Calculated properties

We ran r2SCAN+rVV10 on stannite Ag2CdSnSe4 (001) (half a layer of Ag termination above 2 Se, from the bulk band edges) and found that its ionization energy is 5.20 eV.
When SrMgCoF6 (10-11) in P-31c, No. 163 (F termination above SrF (out of SrF2) and Co, from the bulk band edges) is calculated with hybrid DFT (HSE06), the ionization energy is 6.62 eV.
We ran hybrid DFT (HSE06) on PdPt2F9 (11-2) in C2, No. 5 (PtF2 termination above F, from the bulk band edges) and found that its ionization energy is 8.78 eV.
We ran hybrid DFT (HSE06) on the (100) surface of In7AlP8 in F-43m (ending in half a plane of In over 4 P, from the bulk band edges) and found that its ionization energy is 5.11 eV.
When the (010) face of SrAl2S4 (strontium thioaluminate) in Cccm, No. 66 (half a layer of Sr termination above S, from the bulk band edges) is calculated with DFT (r2SCAN), the ionization energy is 4.72 eV.
When CsBi2Br7 (010) in P-1, No. 2 (Br termination above Br and Cs, from the bulk band edges) is calculated with hybrid DFT (HSE06), the ionization energy is 7.23 eV.
When K3Ta3O6(BO3)2 (10-10) in P-62m, No. 189 (half a layer of O termination above K, from the bulk band edges) is calculated with DFT (r2SCAN), the ionization energy is 7.26 eV.
We ran hybrid DFT (HSE06) on BaCaGaF7 (111) in P2/c, No. 13 (4 F termination above 3 F, from the bulk band edges) and found that its ionization energy is 9.87 eV.
We ran r2SCAN+rVV10 on Nd3Au3Bi4 (110) in I-43d, No. 220 (half a layer of Bi termination above NdAu, from the bulk band edges) (remark: 4f levels left out) and found that its ionization energy is 4.59 eV.
We ran hybrid DFT (HSE06) on Ca2LaRuO6 (010) in Pc, No. 7 (O termination above O and CaO, from the bulk band edges) and found that its ionization energy is 6.54 eV.
When LaAsO3 (10-1) in P2_1/m, No. 11 (As termination above 2 O, from the bulk band edges) is calculated with hybrid DFT (HSE06), the ionization energy is 6.29 eV.
When AgBSe2 (-111) in P-1, No. 2 (Ag termination above Se, from the bulk band edges) is calculated with hybrid DFT (HSE06), the ionization energy is 5.67 eV.
When BiNiTeO6 (0001) in P-31c, No. 163 (half a layer of Bi termination above 3 O, from the bulk band edges) is calculated with hybrid DFT (HSE06), the ionization energy is 5.73 eV.
We ran DFT (r2SCAN) on Ru2Ge3 (100) in Pbcn, No. 60 (Ge termination above Ge and Ru, from the bulk band edges) and found that its ionization energy is 4.72 eV.
We ran r2SCAN+rVV10 on Cs3HgBr5 (011) in Pnma, No. 62 (Br termination above Br and Cs, from the bulk band edges) and found that its ionization energy is 6.51 eV.
When Bi2OSe2 (102) in P4/nmm, No. 129 (Se termination above Se and O, from the bulk band edges) is calculated with r2SCAN+rVV10, the ionization energy is 5.92 eV.
We ran hybrid DFT (HSE06) on antifluorite lithium selenide (110) in Fm-3m, No. 225 (half a layer of Li2Se termination above Li2Se, from the bulk band edges) and found that its ionization energy is 5.68 eV.
When Mg2SnSiAs4 (001) in I-4, No. 82 (half a layer of MgSn termination above 2 As, from the bulk band edges) is calculated with hybrid DFT (HSE06), the ionization energy is 5.65 eV.
We ran hybrid DFT (HSE06) on the (110) surface of K3H5P4O14 in C2/c (ending in H (out of KHPO2) over half a plane of O, HPO, K, O, O, O, half a plane of O, HPO, KPO2 (out of KHPO2) and O, from the bulk band edges) and found that its ionization energy is 7.69 eV.
When Ba6Mg7F26 (011) in Immm, No. 71 (2 F (out of BaF2) termination above 2 Mg, from the bulk band edges) is calculated with DFT (r2SCAN), the ionization energy is 8.63 eV.
When BaAg2SnTeSe3 (-111) in P1, No. 1 (Se termination above Se and AgSn, from the bulk band edges) is calculated with r2SCAN+rVV10, the ionization energy is 4.62 eV.
When AgMn(PO4)2 (10-1) in C2/m, No. 12 (O termination above O and 2 O, from the bulk band edges) is calculated with DFT (r2SCAN), the ionization energy is 8.05 eV.
We ran hybrid DFT (HSE06) on the (021) face of LaC6N9 (lanthanum dicyanamide) in Cmcm, No. 63 (N termination above 2 C, 2 N, N and 2 C, from the bulk band edges) and found that its ionization energy is 7.96 eV.
We ran DFT (r2SCAN) on Zr2N2S (01-11) in P-3m1, No. 164 (N termination above Zr, from the bulk band edges) and found that its ionization energy is 5.11 eV.
When FePdTeO6 (101) in P4_2nm, No. 102 (O termination above Te, O and O, from the bulk band edges) is calculated with DFT (r2SCAN), the ionization energy is 5.81 eV.
We ran hybrid DFT (HSE06) on C12H12BN8Tl (100) in P-1, No. 2 (Tl termination above H, from the bulk band edges) and found that its ionization energy is 5.73 eV.
When Mg3BiSb (01-11) in P3m1, No. 156 (Sb termination above Mg, from the bulk band edges) is calculated with hybrid DFT (HSE06), the ionization energy is 5.07 eV.
As measured, Sn2S3 (Pnma) has an ionisation energy of 4.66 eV (single crystal, 300 K, XPS). We ran r2SCAN+rVV10 on the (100) face of Sn2S3 (tin sesquisulfide) in P2_1/m, No. 11 (Sn termination above S, from the bulk band edges) and found that its ionization energy is 4.80 eV.
When the (01-12) face of Ba3WO6 (tribarium tungstate) in R-3, No. 148 (Ba termination above BaO2, from the bulk band edges) is calculated with DFT (r2SCAN), the ionization energy is 3.99 eV.
When RbAuO (001) in I4/mmm, No. 139 (RbAuO termination above RbAuO, from the bulk band edges) is calculated with DFT (r2SCAN), the ionization energy is 3.89 eV.
When Cs2Li3GaO4 (011) in Ibam, No. 72 (Li termination above O, from the bulk band edges) is calculated with hybrid DFT (HSE06), the ionization energy is 4.20 eV.
When the (10-2) surface of InTa3O9 in P21/m (ending in 2 O over 2 O and O, from the bulk band edges) is calculated with hybrid DFT (HSE06), the ionization energy is 8.61 eV.